compound; symmetry; system; functional; remark; result
HfTi2Al3; Cmmm; -; r2SCAN meta-GGA; -; "principal component of the electric field gradient at the hafnium site 6.75 ×10²¹ V/m²; EFG asymmetry (Hf) 0.13; magnitude of the Hf quadrupole coupling constant 550 MHz; highest nuclear quadrupole resonance frequency of hafnium 118 MHz; principal component of the electric field gradient at the titanium site 2.44 ×10²¹ V/m²; EFG asymmetry (Ti) 0.01"
C22H26CuF6N6O2Si; P-1; -; r²SCAN+rVV10; -; "me* (DOS) 12 m_e; NC (300 K) 1.1e+21 cm^-3; gap to the next-higher conduction band in the same spin channel 1.12 eV; separation between the spin-up and spin-down conduction band minima 1.10 eV; density-of-states mass md* for holes 14 m_e; effective DOS Nv (T = 300 K) 1.3e+21 cm^-3"
K3CrBrF6; Pbam; -; r²SCAN+U; -; theoretical bandgap 1.05 eV
KDyMo2O8; Pbcn; -; r2SCAN meta-GGA; -; K0 36 GPa
C14H12CaN2O10; P-1; -; r²SCAN+rVV10 shifted to the HSE06 gap; -; "589 nm refractive index along an indicatrix axis inclined at 22° to a 1.62; n(589 nm) at 10° from the b axis 1.78; principal index of refraction at λ = 589 nm with vibration direction 34° from c 1.88"
Ni2Pd6Au; C2/m; -; r2SCAN meta-GGA; -; cell volume per atom 14.5 Å3/atom
BaGa(BO3)F2; P63/m; -; r2SCAN meta-GGA; -; "dE_g/dP 72.1 meV/GPa; theoretical V(dE_g/dV) -5.22 eV; theoretical logarithmic volume derivative of the minimum direct bandgap -4.96 eV; inverse volume compressibility 72.4 GPa"
MgNbRhIr; F-43m; -; r2SCAN meta-GGA; elastically unstable; "stiffness coefficient c11 144 GPa; stiffness coefficient c12 239 GPa; stiffness coefficient c44 91.5 GPa"
BaPd2Ga2; I4/mmm; -; r2SCAN meta-GGA; -; "shortest Pd–Ga bond length 2.51 angstrom; shortest Ba–Ga bond length 3.54 angstrom"
C12H10Co2O11S2; C2/c; -; r²SCAN+rVV10; -; heat of formation -0.68 eV/atom
Y6Mg23Au; Fm-3m; 197Au Mössbauer parameters; r2SCAN meta-GGA; -; Mössbauer quadrupole splitting of gold 0.00 mm/s
SrRuIrB2; I-4m2; -; r2SCAN meta-GGA; -; "imaginary part of the interband dielectric function at 0.5 eV 0.04; imaginary part of the interband dielectric function at 0.75 eV 1.8; imaginary part of the interband dielectric function at 1 eV 7.2; imaginary part of the interband dielectric function at 1.25 eV 4.0; imaginary part of the interband dielectric function at 1.5 eV 5.4; imaginary part of the interband dielectric function at 2 eV 8.2"
Tl3LaEr2Te6; C2/m; -; r²SCAN+rVV10; -; electron effective mass m* 0.70 m_e
Hg2SeO2F2; P2/c; -; r²SCAN + spin-orbit coupling; -; "VB spin splitting 0.00 meV; spin-splitting coefficient αVB 0.00 eV Å; conduction-band spin splitting Δc 0.00 meV; conduction-band spin-splitting constant α 0.00 eV Å"
ScCo4Al; F-43m; -; r2SCAN meta-GGA; -; "average Bader charge of Sc 1.51 e; average Bader charge of Co -0.62 e; average Bader charge of Al 0.98 e"
La2NiAu3Ga4; P-4m2; -; r2SCAN meta-GGA; -; "average Bader charge of La 1.64 e; average Bader charge of Ni -0.41 e; average Bader charge of Au -1.26 e; average Bader charge of Ga 0.23 e"